DFT results

Compound; Symmetry; Method; Lowest optical phonon at the zone centre (negative if imaginary) [cm⁻¹]
AgSn2Bi; P2_1/m, No. 11; PBEsol; 32.03